Computed values

We ran HSE06 on r²SCAN geometries on an In atom (bonded to 5 O at 2.07 to 2.23 Å) in amorphous In-Ga-Zn oxide (In:Ga:Zn = 3:1:1) (defect-free, quenched sample 6) (remark: such values missed their lab check, which had only other elements; a learned potential made the glass) and found that its indium-115 quadrupolar coupling C_Q is -170 MHz.
We ran r2SCAN on an In atom (bonded to 6 O; 3.89 Å from the defect) at an O vacancy (charge 0; the missing O was bonded to 2 In and 1 Ga; nearest metals In at 1.6 Å, Ga at 1.8 Å, In at 2.7 Å, Ga at 3.0 Å and Ga at 3.3 Å) in non-crystalline In-Ga oxide of metal composition In:Ga = 1:2 (remark: such values missed their lab check, which had only other elements; a learned potential made the glass) and found that its indium-115 quadrupolar coupling C_Q is -188 MHz and its asymmetry ηQ of the quadrupole coupling tensor is 0.44.
We ran HSE06 on r²SCAN geometries on an In atom (bonded to 5 O; 3.33 Å from the defect) at an O vacancy (charge +2; the missing O was bonded to 3 In; nearest metals In at 2.0 Å, In at 2.3 Å, Zn at 3.3 Å, In at 3.3 Å and In at 3.6 Å) in non-crystalline In-Zn oxide of metal composition In:Zn = 2:1 (remark: such values missed their lab check, which had only other elements; a learned potential made the glass; the structure isn't a minimum in HSE06; includes a lasting rearrangement of the glass) and found that its indium-115 quadrupolar coupling C_Q is -216 MHz.
We ran r2SCAN on an In atom (bonded to 5 O; 3.83 Å from the defect) at an O vacancy (charge 0; the missing O was bonded to 1 In, 2 Ga and 1 Zn; nearest metals In at 1.6 Å, Ga at 1.6 Å, Ga at 2.7 Å, Zn at 3.1 Å and Ga at 3.2 Å) in amorphous phase of In-Ga-Zn-O with 3:2:1 cation stoichiometry (remark: such values missed their lab check, which had only other elements; a learned potential made the glass; the structure isn't a minimum in HSE06) and found that its indium-115 quadrupolar coupling C_Q is -226 MHz and its asymmetry ηQ of the quadrupole coupling tensor is 0.53.
We ran r2SCAN on an In atom (bonded to 6 O; 4.00 Å from the defect) at interstitial H (charge -1; as H on metal; nearest metals In at 1.8 Å, In at 2.2 Å, In at 2.8 Å, In at 3.0 Å and In at 3.3 Å) in non-crystalline In-Zn oxide of metal composition In:Zn = 5:1 (remark: such values missed their lab check, which had only other elements; a learned potential made the glass; the structure isn't a minimum in HSE06; usually not the lowest form at this charge) and found that its indium-115 quadrupolar coupling C_Q is -264 MHz and its asymmetry ηQ of the quadrupole coupling tensor is 0.67.
We ran HSE06 on r²SCAN geometries on an In atom (bonded to 4 O; 2.45 Å from the defect) at interstitial H (charge +1; as a hydroxyl; nearest metals In at 2.4 Å, Ga at 2.4 Å, Ga at 2.5 Å, In at 2.6 Å and In at 3.8 Å) in amorphous In-Ga oxide (In:Ga = 1:1) (remark: such values missed their lab check, which had only other elements; a learned potential made the glass) and found that its indium-115 quadrupolar coupling C_Q is -239 MHz.
When an In atom (bonded to 6 O; 3.94 Å from the defect) at interstitial H (charge -1; as H on metal; nearest metals Zn at 1.7 Å, Zn at 1.8 Å, Zn at 1.9 Å, Ga at 3.5 Å and In at 3.5 Å) in amorphous phase of In-Ga-Zn-O with 2:1:3 cation stoichiometry is calculated with r2SCAN (remark: such values missed their lab check, which had only other elements; a learned potential made the glass; usually not the lowest form at this charge; includes a lasting rearrangement of the glass), the indium-115 quadrupolar coupling C_Q is 174 MHz and the asymmetry ηQ of the quadrupole coupling tensor is 0.16.
We ran r2SCAN on an In atom (bonded to 5 O; 3.80 Å from the defect) at interstitial H (charge -1; as H on metal; nearest metals Ga at 1.6 Å, Ga at 2.1 Å, In at 3.1 Å, Ga at 3.3 Å and Ga at 3.4 Å) in amorphous phase of In-Ga-Zn-O with 1:4:1 cation stoichiometry (remark: such values missed their lab check, which had only other elements; a learned potential made the glass; usually not the lowest form at this charge; includes a lasting rearrangement of the glass) and found that its indium-115 quadrupolar coupling C_Q is -306 MHz and its asymmetry ηQ of the quadrupole coupling tensor is 0.48.